formula	symmetry	system	method	remark	result
MnRu2Sb	Fm-3m	-	r2SCAN	-	Debye temperature (elastic) 430.8 K
monoclinic LiIn$_2$GaI$_4$	P2/m	-	PBEsol	-	Debye temperature (elastic) 136.7 K; directionally averaged hole effective mass (harmonic mean) 0.183 m_0
orthorhombic Rb$_2$TlAs	Amm2	-	PBEsol	-	Debye temperature (elastic) 118.3 K
monoclinic IrSbTe	P2$_1$/c	-	PBEsol	-	Debye temperature (elastic) 304.5 K
monoclinic Li$_2$Ga$_2$SiS$_6$	Cc	-	HSE06	-	Debye temperature (elastic) 339.6 K
MnGaSi	Pnma	-	PBEsol	-	Debye temperature (elastic) 626.1 K
tetragonal La$_2$CrAlO$_6$	P4/mmm	-	r2SCAN	not the ground state	Debye temperature (elastic) 654.4 K
monoclinic Ca$_4$AgPd$_3$Zn$_2$	C2	-	PBEsol	-	Debye temperature (elastic) 267.1 K
VWB4	Pmma	-	r2SCAN	-	Debye temperature (elastic) 739.5 K
tetragonal InGa$_2$AlP$_4$	P$\bar{4}$2m	-	HSE06	-	Debye temperature (elastic) 420.9 K
monoclinic Rb$_2$CaZn$_2$S$_4$	C2/m	-	PBEsol	-	Debye temperature (elastic) 269.6 K
tetragonal Mg$_2$TiPb	P4/mmm	lattice fixed to that of Mg$_2$TiHg	SG4	-	Debye temperature (elastic) 354.2 K
trigonal SrCaMgH$_6$	P3m1	-	PBEsol	-	Debye temperature (elastic) 580.9 K
delta1-molybdenum mononitride	-	-	PBEsol	-	Debye temperature (elastic) 695.2 K
In2CrO6	I-42m	-	r2SCAN	-	Debye temperature (elastic) 425.6 K
Na2InAlTe4	I-4	-	PBEsol	-	Debye temperature (elastic) 117.9 K